Simulation summary

## tetragonal Zn<sub>2</sub>PdNb(110) surface (P4/mmm, tetragonal), 8.1 Å film
LDA results
remark: doubtful: it includes the strain energy of another functional's geometry
surface energy: 1.95 J/m²